Simulation summary

According to PET-MAD-S 1.6 (machine-learned potential), Ga2AlP2Sb (P3m1) has a second-order elastic constant C44 of 36.34 GPa, a Poisson's ratio (Voigt–Reuss–Hill average) of 0.254, a Vickers hardness HV from an empirical formula of 5.958 GPa, a speed of sound (longitudinal, polycrystalline) of 5.333 km s⁻¹, a shear sound speed (polycrystalline) of 3.062 km s⁻¹ and a Debye temperature from elastic constants of 355.9 K.

According to BEEF-vdW, Rb2AuBr (P4/mmm) has a hole effective mass mh* harmonically averaged over directions of 0.528 m0, a shear modulus (VRH average) of 7.42 GPa, a VRH Young's modulus of 18.56 GPa, a second-order elastic constant C11 of 26.37 GPa and a second-order elastic constant C12 of 5.12 GPa.

At the DFT-r2SCAN level, AgZn2AlTe4 (I-42m) shows a lowest ω_opt(Γ) (< 0 if imaginary) of 43.67 cm⁻¹, an orientationally averaged electronic relative permittivity εr,∞ of 7.815 and a directionally averaged long-wavelength refractive index of 2.796.

At the PBEsol+D3(BJ) level, ordered Si0.5Ge0.1Sn0.4 (I-4m2) shows a second-order elastic constant C33 of 105.9 GPa, a second-order elastic constant C44 of 49.84 GPa, a Poisson's ratio (Voigt–Reuss–Hill average) of 0.252, a Vickers hardness HV from an empirical formula of 6.067 GPa, a speed of sound (longitudinal, polycrystalline) of 5.188 km s⁻¹ and a shear sound speed (polycrystalline) of 2.987 km s⁻¹.